Computed values

Formula; System; Method; Remark; EB(Cl 2p3/2) (adsorbate-free surface E_vac = 0, calibrated to one experimental line) [eV]
HfO2 (amorphous, 6.7 surface F per nm²); "Cl atom (bonded to Ta; one of 3 alike) of intact adsorbed TaCl5, coverage 0.84 per nm²"; HSE06 ΔSCF on r²SCAN+rVV10 geometries; "its lab check passed, but had no case like this; one small patch, and a learned potential made the glass; the surface is metastable, as it has a lower form"; 205.64